When neutral Ga on the Cu site in CuGaO6Sn2 [R3] (40-site supercell) is calculated with r2SCAN meta-GGA, the average nearest-neighbor outward relaxation at the defect site is -0.266 Å and the maximum host-atom displacement is 0.669 Å.

When the (001) surface of Mg2IrZn2 [C2/c] (9.9 Å film) is calculated with r2SCAN+SOC (remark: doubtful: it includes the strain energy of another functional's geometry), the surface energy per unit area is 1.26 J/m².

We ran r2SCAN+SOC on Cd substituting for Au in CaAuGa6 [P4/mmm] (1 in 4) and found that its D(E) averaged from about 0.4 eV below to about 0.4 eV above EF is 0.271 states/eV per atom.

We ran r2SCAN+D3(BJ) on an As-for-Ge substitution in CGeHf3N [P-3m1] (substitution level 1/6) and found that its D(E) averaged from about 0.4 eV below to about 0.4 eV above EF is 0.322 states/eV per atom.

We ran r2SCAN meta-GGA on a Hg-for-Zn substitution in AsSbSnZn [Cc] (substitution level 1/8) and found that its substitution energy is 0.74 eV.

We ran HISS on the Ag4CuIn (110) surface [P4/mmm] (4.2-Å-thick slab) and found that its calculated Eg is 0.00 eV.

When the (110) surface of Tl2TiCl2Br4 [C2/m] (11.5 Å film) is calculated with r2SCAN+rVV10+SOC (remark: doubtful: it includes the strain energy of another functional's geometry), the surface energy per unit area is 0.14 J/m².

When O7SrV3 [Pmmn] is calculated with MVS, the maximum site-projected spin moment is 1.011 μB.

When a Ga-for-Ge substitution in Cl6GeLi2Pb [R3] (substitution level 1/4) is calculated with HSE06 hybrid DFT (remark: doubtful), the calculated max. energy gap near EF is 1.651 eV.

When AgCdS4TlZn [I-4] is calculated with MACE-MPA-0 (machine-learned potential), the bulk modulus K is 49 GPa.

We ran DFT-LDA on the (001) surface of TaRh2 [I41/amd] (6.0 Å film) and found that its vacuum work function is 5.04 eV.

We ran DFT-LDA on a neutral vacancy on the Ag sublattice (site 1 of 4) in Ag2Al [Cm] (in the aluminum-rich limit, using a cell of 36 atoms) (remark: doubtful: it includes the strain energy of another functional's geometry) and found that its formation energy is 1.14 eV.